crystal, space group, theory, result
F6 Ga1 Mg1 Na1, "P3̄1c, #163", r²SCAN, m_n* parallel to the (001) plane 0.58 m_e; c-axis electron effective mass 0.65 m_e
Ag2 S4 Sb1 Zn1, "I4̄, #82", r²SCAN, electric field gradient (EFG) V_zz at zinc nuclei -0.03 ×10²¹ V/m²; electric field gradient (EFG) V_zz at antimony nuclei -1.16 ×10²¹ V/m²; asymmetry parameter of the electric field gradient at Sb 0.00; magnitude of e²qQ/h at the Sb site 15.2 MHz; frequency of the uppermost Sb NQR line 4.56 MHz; electric field gradient (EFG) V_zz at sulfur nuclei 10.5 ×10²¹ V/m²